Calculations on Zn2Sn2AsBiSb2 (C2, no. 5) with HISS yield an energy of mixing from Zn2Sn2AsSb3 and Zn2Sn2AsBi3 in the C2 structure of -1.563 meV/atom.